{"formula": "Sc3ReC4", "sg": "Immm", "xc": "DFT-PBE", "formation energy [eV/atom]": -0.43}
{"formula": "triclinic CsAlGe₃O₈", "sg": "P-1", "xc": "r2SCAN+rVV10", "magnetic moment [μB/atom]": 0.00}
{"formula": "orthorhombic CoReO₄", "sg": "Immm", "xc": "r2SCAN+U+rVV10", "formation energy [eV/atom]": -1.64}
{"formula": "Mn4F15", "sg": "C2", "xc": "r2SCAN+rVV10", "density [g/cm³]": 3.76, "energy above competing phases [meV/atom]": 36, "cohesive energy [eV/atom]": 4.05}
{"formula": "hexagonal Zr₄Ti₅Al₃", "sg": "P-6m2", "xc": "DFT-r2SCAN", "computed band gap [eV]": 0.00}
{"formula": "alpha-FeMoO4", "sg": "C2/m", "xc": "r2SCAN+U", "remark": "the magnetic order is undecided", "magnetic moment [μB/atom]": 0.67}
{"formula": "EuHCl", "sg": "P4/nmm", "xc": "r2SCAN+U, with Eu²⁺ and U = 5 eV", "position of the lowest empty 4f level by r2SCAN+U [eV]": 11.8, "position of the highest filled 4f level by r2SCAN+U [eV]": 1.5}
{"formula": "tetragonal Ba₂TbO₃I", "sg": "P4/nmm", "xc": "DFT-HSE06", "remark": "4f levels left out", "computed least direct gap [eV]": 4.56}
{"formula": "rhombohedral BaMgO₂", "sg": "R-3m", "xc": "DFT-PBE", "volume [Å³/atom]": 15.1}
{"formula": "hexagonal Ni₃Ga", "sg": "P6₃/mmc", "xc": "r2SCAN+rVV10", "formation energy [eV/atom]": -0.27}
{"formula": "Rb2TiH6", "sg": "Fm-3m", "xc": "DFT-r2SCAN", "density [g/cm³]": 2.19, "energy above competing phases [meV/atom]": 180, "cohesive energy [eV/atom]": 2.36}
{"formula": "orthorhombic TiTa₂Os₃Si₃", "sg": "Ima2", "xc": "DFT-PBE", "formation energy [eV/atom]": -0.61}
{"formula": "orthorhombic NaLiCoF₄", "sg": "Cmcm", "xc": "DFT-PBE", "magnetic moment [μB/atom]": 0.00}
{"formula": "LuCu3O4", "sg": "Pm-3n", "xc": "DFT-r2SCAN", "density [g/cm³]": 8.32, "energy above competing phases [meV/atom]": 99, "cohesive energy [eV/atom]": 5.00, "states at Fermi level [per eV per atom]": 0.34}
{"formula": "triclinic NbI₃Br₂", "sg": "P-1", "xc": "r2SCAN+rVV10", "computed least direct gap [eV]": 1.08}
{"formula": "orthorhombic NaIrO₃", "sg": "Cmcm", "xc": "r2SCAN+rVV10", "volume [Å³/atom]": 11.0}
{"formula": "orthorhombic LaPtSi₂", "sg": "Cmcm", "xc": "DFT-r2SCAN", "bulk modulus [GPa]": 125}
{"formula": "LiHSe", "sg": "P61", "xc": "DFT-PBE", "formation energy [eV/atom]": -0.64}
{"formula": "tetragonal Ba₂ZnI₄F₂", "sg": "P-4m2", "xc": "DFT-r2SCAN", "shear modulus [GPa]": 9, "Young's modulus [GPa]": 23}
{"formula": "orthorhombic Li₄Ti₃O₈", "sg": "F222", "xc": "PBEsol, harmonic", "lowest optical phonon at Γ (negative if imaginary) by PBEsol [cm⁻¹]": -105, "highest phonon at Γ without the LO shift by PBEsol [cm⁻¹]": 706, "lowest phonon among the waves that double the cell (negative if imaginary) by PBEsol [cm⁻¹]": -100, "most imaginary phonon (negative, or 0 if there is none) by PBEsol [cm⁻¹]": -105, "top of the phonon spectrum by PBEsol [cm⁻¹]": 766}
{"formula": "orthorhombic CsMoCl₄", "sg": "Cmcm", "xc": "r2SCAN+U", "density [g/cm³]": 3.10, "energy above competing phases [meV/atom]": 113}
{"formula": "cubic HfAuAl", "sg": "F-43m", "xc": "DFT-PBE", "formation energy [eV/atom]": -0.52}
{"formula": "triclinic NH₃S₄Cl₂", "sg": "P-1", "xc": "r2SCAN+D4", "density [g/cm³]": 1.96}
{"formula": "Ti6ZnTe", "sg": "Pm-3", "xc": "DFT-r2SCAN", "largest atomic moment [μB]": 0.25, "magnetisation [T]": 0.20, "size of the spin polarisation at Fermi level [%]": 9, "lead of parallel spins over the best other order [meV per magnetic atom]": 4}
{"formula": "tetragonal La₂ZnO₂Cl₄", "sg": "P-4m2", "xc": "r2SCAN+rVV10, at 300 K with vibrations", "volume at 300 K with vibrations by r2SCAN [Å³ per atom]": 21.00}
{"formula": "tetragonal RbAuF₄", "sg": "I4/mcm", "xc": "DFT-HSE06", "computed least direct gap [eV]": 4.86, "density [g/cm³]": 4.97, "experimental value": "density = 5.25 g/cm³ (KBrF4 type, powder, X-ray density)"}
{"formula": "triclinic Mn₅Cl₁₂", "sg": "P-1", "xc": "r2SCAN+U", "remark": "the magnetic order is undecided", "magnetic moment [μB/atom]": 1.35}
{"formula": "Cs3YF6", "sg": "R-3", "xc": "DFT-r2SCAN", "formation energy [eV/atom]": -3.56}
{"formula": "LiHoO2", "sg": "I41/amd", "xc": "optB86b-vdW", "remark": "4f moments left out", "magnetic moment [μB/atom]": 0.00}
{"formula": "tetragonal NiIr₂", "sg": "P4/mmm", "xc": "DFT-r2SCAN", "magnetic moment [μB/atom]": 0.25}
{"formula": "LaCuO2Br", "sg": "Cmcm", "xc": "r2SCAN+rVV10", "volume [Å³/atom]": 18.8}
{"formula": "Fe23B3C3", "sg": "R3m", "xc": "DFT-r2SCAN", "shear modulus [GPa]": 78, "Young's modulus [GPa]": 204}